| Formula | Symmetry | System | Method | Remark | ΔE relative to the Cm ordered structure (33% unlike pairs) [meV/atom] |
|---|---|---|---|---|---|
| ordered SnS1.25Se0.75 | Cm | Cm configuration, 54% heteroatomic pairs | r2SCAN | doubtful: it includes the strain energy of another functional's geometry | -4.098 |